First-principles data

Task: estimate the PBEsol result for TiRuNiAl (space group F-43m).
Answer: density 7.449 g/cc, mean nearest-neighbour (NN) spacing 2.571 Å, cell parameter a 5.936 Å and average distance from the Ti site to its 8 nearest neighbors 2.571 Å